ScPO₄ (110) (I4₁/amd) on SnO₂ (101) (P4₂/mnm) by r2SCAN+rVV10 -> work of separation 1.28 J/m², shortest distance across 2.02 Å, interface dipole -0.0233 eV
FeZn in P4/mmm by r²SCAN -> volume 12.5 Å³ per atom
SrN₂O₆ (110) (Pa3̄)/ZnS (110) (F4̄3m), lattice match 2 by r2SCAN+rVV10 with HSE06 band edges -> valence offset (film less substrate) -2.89 eV, conduction offset (film less substrate) -0.513 eV
VIr₃ (111) (Pm3̄m) on CoSn₂ (110) (I4/mcm) by r2SCAN+rVV10 -> work of separation 3.17 J/m², shortest distance across 2.64 Å, contact potential 1.04 eV
Ir₄Si₅ (001) (P2₁/m) on WN (101̄0) (P6̄m2) by r2SCAN+rVV10 -> work of separation 2.11 J/m², shortest distance across 1.77 Å, contact potential -0.592 eV
ZnIn₂GeN₄ in I4̄2m by r²SCAN -> net moment 0.00 μB per atom
MgTe₂O₅ (110) (Pbcn) on TiO₂ (110) (P4₂/mnm) by r2SCAN+rVV10 -> work of separation 0.692 J/m², shortest distance across 1.95 Å, interface dipole -0.501 eV
orthorhombic perovskite-structured CaZrO₃ (001) covered by Rh (111) by r2SCAN+rVV10 -> spacing 1.77 Å
Rb₂O (110) (Fm3̄m) on SrAl₄O₇ (001) (C2/c) by r2SCAN+rVV10 -> work of separation 1.93 J/m², shortest distance across 1.76 Å, interface dipole -3.18 eV
CaCl₂ (110) (Pnnm) on CaHBr (001) (P4/nmm) by r2SCAN+rVV10 -> work of separation 0.249 J/m², shortest distance across 3.08 Å, interface dipole 0.156 eV
Na₂Se (110) (Fm3̄m)/TiS₃ (001) (P2₁/m) by r2SCAN+rVV10 with HSE06 band edges -> valence offset (film less substrate) 0.00418 eV, conduction offset (film less substrate) 1.86 eV
WSe₂/CdI₂ van der Waals heterostructure by HSE06 with r2SCAN's spin-orbit shift -> theoretical lower sheet's gap 3.12 eV, theoretical upper sheet's gap 1.72 eV